Calculated properties

IrCu in P4/nmm was studied in DFT (PBEsol), where its incompressibility equals 245 GPa. Within PET-MAD-S 1.6 (machine-learned potential), Mg<sub>2</sub>Cd<sub>2</sub>Zn<sub>2</sub>Te<sub>5</sub>Se in C2 is found to have an incompressibility of 42 GPa. Within SevenNet-l3i5 (machine-learned potential), Ba3SrCu4Sb4 in C2/m is found to have an incompressibility of 42 GPa. BeMgSn<sub>2</sub>As<sub>4</sub> in I-42m was studied in rVV10, where its incompressibility equals 53 GPa. Al<sub>6</sub>PSb<sub>5</sub> in Pmm2 was studied in DFT (PBEsol), where its incompressibility equals 58 GPa. Al5PAs3Sb in Imm2 was studied in PET-OMAD-S (machine-learned potential), where its incompressibility equals 66 GPa. Ca3Ga2As4 in C2/c was studied in DFT (PBEsol), where its incompressibility equals 51 GPa. BaSr<sub>3</sub>Bi<sub>2</sub>O in Immm was studied in DFT (PBEsol), where its incompressibility equals 40 GPa.